Computed values

Calculations on hexagonal WSi2 [P6222] with r2SCAN yield a thermal pressure at 300 K (a) of 5.2 MPa/K, a thermal pressure at 300 K (b) of 5.2 MPa/K and a thermal pressure at 300 K (c) of 4.5 MPa/K.

Calculations on YZnPO [R-3m] with r2SCAN yield a thermal pressure at 300 K (a) of 3.2 MPa/K, a thermal pressure at 300 K (b) of 3.2 MPa/K and a thermal pressure at 300 K (c) of 3.4 MPa/K.

With r2SCAN, we obtain for PtGe2 (platinum digermanide) [Pnnm] a thermal pressure at 300 K (a) of 4.0 MPa/K, a thermal pressure at 300 K (b) of 3.4 MPa/K and a thermal pressure at 300 K (c) of 4.8 MPa/K.

With r2SCAN, we obtain for orthorhombic dibarium silicate [Pnma] a thermal pressure at 300 K (a) of 3.3 MPa/K, a thermal pressure at 300 K (b) of 4.4 MPa/K and a thermal pressure at 300 K (c) of 2.8 MPa/K.

With r2SCAN, we obtain for YBO3 (yttrium orthoborate) [Cmcm] a thermal pressure at 300 K (a) of 3.5 MPa/K, a thermal pressure at 300 K (b) of 3.4 MPa/K and a thermal pressure at 300 K (c) of 3.2 MPa/K.

With r2SCAN+rVV10, we obtain for CdI2-type zirconium(IV) telluride a thermal pressure at 300 K (a) of 1.5 MPa/K, a thermal pressure at 300 K (b) of 1.5 MPa/K and a thermal pressure at 300 K (c) of 0.94 MPa/K.

With r2SCAN+rVV10, we obtain for chalcopyrite InAlAs2 [I-42d] a thermal pressure at 300 K (a) of 1.0 MPa/K, a thermal pressure at 300 K (b) of 1.0 MPa/K and a thermal pressure at 300 K (c) of 0.95 MPa/K.

With r2SCAN, we obtain for inverse spinel dizinc stannate [P4_122] a thermal pressure at 300 K (a) of 3.4 MPa/K, a thermal pressure at 300 K (b) of 3.4 MPa/K and a thermal pressure at 300 K (c) of 3.4 MPa/K.

With r2SCAN, we obtain for Be2 Cu1 Ga1 Se4 [I-42m] a thermal pressure at 300 K (a) of 1.9 MPa/K, a thermal pressure at 300 K (b) of 1.9 MPa/K and a thermal pressure at 300 K (c) of 2.0 MPa/K.

With r2SCAN, we obtain for 2H-CuScO2 [P63/mmc] a thermal pressure at 300 K (a) of 1.7 MPa/K, a thermal pressure at 300 K (b) of 1.7 MPa/K and a thermal pressure at 300 K (c) of 1.0 MPa/K.

With r2SCAN, we obtain for InVO4 (indium orthovanadate) [Cmcm] a thermal pressure at 300 K (a) of 1.4 MPa/K, a thermal pressure at 300 K (b) of 0.92 MPa/K and a thermal pressure at 300 K (c) of 1.5 MPa/K.

Calculations on D022 vanadium trialuminide [I4/mmm] with r2SCAN yield a thermal pressure at 300 K (a) of 3.5 MPa/K, a thermal pressure at 300 K (b) of 3.5 MPa/K and a thermal pressure at 300 K (c) of 3.9 MPa/K.

With r2SCAN, we obtain for Ba2 Ge2 O1 S6 Zn1 [P-42_1m] a thermal pressure at 300 K (a) of 1.4 MPa/K, a thermal pressure at 300 K (b) of 1.4 MPa/K and a thermal pressure at 300 K (c) of 1.5 MPa/K.

Calculations on Ta3W [Immm] with r2SCAN yield a thermal pressure at 300 K (a) of 3.6 MPa/K, a thermal pressure at 300 K (b) of 3.6 MPa/K and a thermal pressure at 300 K (c) of 3.8 MPa/K.

With r2SCAN, we obtain for Mo1 O12 Sc6 [R-3] a thermal pressure at 300 K (a) of 3.9 MPa/K, a thermal pressure at 300 K (b) of 3.9 MPa/K and a thermal pressure at 300 K (c) of 4.4 MPa/K.

With r2SCAN, we obtain for HfMn6Ge6 [P6/mmm] a thermal pressure at 300 K (a) of 5.3 MPa/K, a thermal pressure at 300 K (b) of 5.3 MPa/K and a thermal pressure at 300 K (c) of 4.6 MPa/K.